Within DFT (LDA), CrPS4 (C2/m) (-1.5% biaxial strain in the (001) plane) (remark: doubtful) is found to have an electron effective mass of 1.51 m_e.